First-principles data

1. Ni solute at the Σ9(114)[1-10] STGB in fcc Cu, Γ = 1/1.08 atoms/nm²: RPBE (remark: the same calculation in r2SCAN missed its lab check) min E_seg vs. substitutional solute in bulk Cu (E_seg < 0: segregation favored) 0.00 eV